Simulation summary

thermal ALD of NbSi2 on Si-terminated NbSi2(10-12) from NbH3Cp2, then SiH3N(CH3)2, doses: 10 Pa for 2 s then 100 Pa for 10 s, with 5 s purges by a mean-field microkinetic model on r2SCAN+rVV10//rev-vdW-DF2 (worse than guessing on published processes) (remark: this model missed its lab check; the model has no sink for the precursor's carbon, so any that stays limits growth; saturation is unsure, as dense layers rebuild the surface; no growth of NbSi2, with solid SiC favoured; that may be false, as this functional puts deposition too far uphill) → net GPC (Nb, 300 °C) 0.00 atoms/nm², net GPC (Si, 300 °C) 0.00 atoms/nm², net GPC (Nb, 400 °C) 0.00 atoms/nm², net GPC (Si, 400 °C) 0.00 atoms/nm²